DFT results

Si: the Si(001) surface with 1 B, 1 C, 1 Si and 1 H added, structure 83571d by PBEsol -> E − E_initial 0.19 eV